Computed values

Within LAK on r²SCAN geometries, a Ga atom (neighbours O at 1.86, 1.89 and 1.95 Å; nearest metal Ga at 3.07 Å; 1.87 Å from the defect) with the most spin in its sphere at an O vacancy (charge +1; the missing O was bonded to 3 Ga; nearest metals Ga at 1.9 Å, Ga at 2.1 Å, Ga at 2.9 Å, Ga at 3.0 Å and Zn at 3.5 Å) in amorphous gallium zinc oxide with an atomic Ga:Zn ratio of 5:1 (remark: not checked against measurements; a learned potential made the glass; the isotropic part lacks core polarization; this form is never the stable one in HSE06) is found to have an isotropic component of the ⁶⁹Ga hyperfine coupling tensor of 2685 MHz, a smallest-magnitude principal value of the ⁶⁹Ga hyperfine tensor of 2612 MHz, a principal value of A(⁶⁹Ga) with the second-largest magnitude of 2614 MHz and a ⁶⁹Ga HFC tensor principal value of greatest magnitude of 2827 MHz. A Ga atom (neighbours O at 1.84, 1.88, 1.94, 1.95 and 2.30 Å; nearest metal Ga at 2.81 Å; 4.32 Å from the defect) at an O vacancy with one H 3.0 Å away (charge 0; as H on metal; the missing O was bonded to 3 Ga; the metals nearest to the vacant site are Ga at 1.6 Å, Ga at 1.8 Å, Ga at 2.2 Å, Ga at 3.5 Å and Ga at 3.5 Å) in amorphous indium gallium oxide with an atomic In:Ga ratio of 1:5 was studied in LAK on r²SCAN geometries (remark: not checked against measurements; a learned potential made the glass; the isotropic part lacks core polarization; this form is never the stable one in HSE06), where its isotropic component of the ⁶⁹Ga hyperfine coupling tensor equals 68.4 MHz, its smallest-magnitude principal value of the ⁶⁹Ga hyperfine tensor equals 65.7 MHz, its principal value of A(⁶⁹Ga) with the second-largest magnitude equals 66.2 MHz and its ⁶⁹Ga HFC tensor principal value of greatest magnitude equals 73.3 MHz. Within HSE06 on r²SCAN geometries, a Ga atom (neighbours O at 1.84, 1.84 and 1.90 Å; nearest metal Ga at 2.73 Å; 2.52 Å from the defect) with the most spin in its sphere at an O vacancy (charge +1; the missing O was bonded to 3 Ga; nearest metals Ga at 2.1 Å, Ga at 2.5 Å, Ga at 2.6 Å, Zn at 2.7 Å and Ga at 3.5 Å) in a-In–Ga–Zn–O with cation ratio In:Ga:Zn = 1:3:2 (remark: not checked against measurements; a learned potential made the glass; this method's Ga and In couplings were 30 to 70% too small in two measured radicals; the isotropic part lacks core polarization; this form is never the stable one in HSE06) is found to have an isotropic component of the ⁶⁹Ga hyperfine coupling tensor of 1987 MHz, a smallest-magnitude principal value of the ⁶⁹Ga hyperfine tensor of 1918 MHz, a principal value of A(⁶⁹Ga) with the second-largest magnitude of 1920 MHz and a ⁶⁹Ga HFC tensor principal value of greatest magnitude of 2123 MHz. A Ga atom (neighbours O at 1.89 and 1.92 Å; H at 1.58 Å; nearest metal Ga at 3.03 Å; 1.2 Å from the defect) with the most spin in its sphere at an O vacancy with one H 2.1 Å away (charge 0; as H on metal; the missing O was bonded to 2 Ga; the metals nearest to the vacant site are Ga at 1.2 Å, Ga at 2.2 Å, Ga at 3.2 Å, Ga at 3.5 Å and Ga at 3.5 Å) in Ga$_{2}$O$_{3}$ (amorphous) was studied in LAK on r²SCAN geometries (remark: not checked against measurements; a learned potential made the glass; the isotropic part lacks core polarization; this form is never the stable one in HSE06), where its isotropic component of the ⁶⁹Ga hyperfine coupling tensor equals 1568 MHz, its smallest-magnitude principal value of the ⁶⁹Ga hyperfine tensor equals 1462 MHz, its principal value of A(⁶⁹Ga) with the second-largest magnitude equals 1470 MHz and its ⁶⁹Ga HFC tensor principal value of greatest magnitude equals 1770 MHz.